Calculated properties

- H2O(a) → OH(a) + H(a) on the Mo(110) surface with a preadsorbed iodine density of 6.2 atoms/nm², 1.12 nm² cell: r²SCAN+rVV10//rev-vdW-DF2 (remark: the same calculation in rev-vdW-DF2 missed its lab check on clean surfaces' barriers; any barrier to entering the layer is left out) energy of the transition state relative to the gas-phase reactant 0.05 eV